Formula & Symmetry & Case & Functional & Remark & Result \\
\hline
chalcopyrite As$_2$SiZn & - & -3% isotropic strain within the (100) plane & PBEsol+U & - & volume 20.4 Å³/atom \\
SSeSn & - & sheet & HSE06@PBE & doubtful & ionization energy 6.88 eV \\
Ba$_2$O$_6$PbSn & P4/mmm & +1% isotropic strain within the (001) plane & r2SCAN & - & volume 15.2 Å³/atom \\
Sn2Si4C5Ge & P3m1 & -2% biaxial strain in the (0001) plane & rev-vdW-DF2 & - & strain normal to the (0001) plane 0.280 % \\
N$_2$Sr$_2$Zn & I4/mmm & +2% isotropic strain within the (100) plane & PBEsol & doubtful & static dielectric constant 18.4 \\
AlBN$_4$Sc$_2$ & Pm & - & PBEsol & doubtful: the gap is so narrow that the bands may be inverted & mean electron effective mass 0.53 m_e \\
CHf$_3$N$_2$ & P2/m & +3% isotropic strain within the (100) plane & PET-OMAD-S (machine-learned potential) & - & volume 12.1 Å³/atom \\
OSn & - & sheet & MACE-MPA-0 (machine-learned potential) & - & formation energy -1.35 eV/atom \\
Ge$_3$Pb$_4$Sn & P3m1 & - & BLYP & - & density of states within about 0.2 eV of the Fermi level 0.360 states/eV per atom \\
Pb$_7$S$_4$Se$_3$ & R$\bar{3}$m & +2.25% strain applied along the [0001] axis & PET-OMat-S (machine-learned potential) & - & energy relative to the unstrained cell 1.827 meV/atom; uniaxial stress, positive in tension 0.954 GPa \\
HfZr3O8 & P-4m2 & +3% biaxial strain in the (001) plane, other dimensions held & PBE & - & energy relative to the unstrained cell 32.76 meV/atom; mean in-plane stress, positive in tension 14.80 GPa \\
Co3Cu3Sn2 & Pmm2 & - & r2SCAN+rVV10 & - & theoretical band gap 0.00 eV \\